Calculated properties

Task: estimate the revPBE result for WMoO6 (space group P4mm).
Answer: theoretical widest gap near the Fermi level 0.208 eV and theoretical gap between filled and empty levels 0.208 eV